Computed values

Ca4MnO5 (I4/m) (element: Mn) was studied in harmonic phonons (r²SCAN, with PBEsol+U's Born charges), where its r²SCAN minimum phonon frequency (negative if imaginary, otherwise set to 0) equals -67 cm⁻¹ and its r²SCAN maximum phonon frequency ω_max equals 559 cm⁻¹.